Calculated properties

With PBEsol, we obtain for rhombohedral Ca2LaTaSe6 (R-3, rhombohedral) a c13 of 42.97 GPa, a c33 of 76.56 GPa, a c44 of 29.49 GPa, a VRH Poisson's ratio of 0.313, a polycrystalline longitudinal sound velocity of 4.048 km/s and a speed of sound (shear waves, polycrystal) of 2.113 km/s.